Calculated properties

| formula | system | theory | remark | energy relative to the bulk cubic (fluorite, Fm-3m) phase and free H2O at 0 K [meV per cation] |
|---|---|---|---|---|
| a free-standing (110) film of 8 cation layers cut from cubic (fluorite, Fm-3m) CeO2 | with 4 H2O taken up on each face per 42 Å² cell | r2SCAN+rVV10 | not checked against measurements | -76.8 |